When an O vacancy near the interface of SiO2 on Si0.75Ge0.25(110) strained to Si (3.4 Å into the amorphous SiO2 from interface 2, at a site bonded to 2 Si) is calculated with HISS (remark: one site in one model; a metastable level in HSE06; the carrier is trapped on other atoms nearby; its rebonding leaves an atom further out short of a bond; the same calculation in HSE06 missed its lab check), the ε(+2/+1) − E_VBM, Si0.75Ge0.25 is 0.26 eV.

We ran HISS on W on Si's site near the interface of pseudomorphic Si0.75Ge0.25 on Si(001) (2.0 Å into Si from interface 1, 4-fold Si-coordinated site) (remark: one site in one model) and found that its ε(0/-1) − E_VBM, Si0.75Ge0.25 is 1.11 eV.